First-principles data

When tetragonal CoRu3Al4 [I4/mmm, tetragonal] is calculated with r2SCAN+SOC, the MAE/V is 0.052 MJ/m³ and the magnetocrystalline anisotropy energy is 0.034 meV per magnetic atom.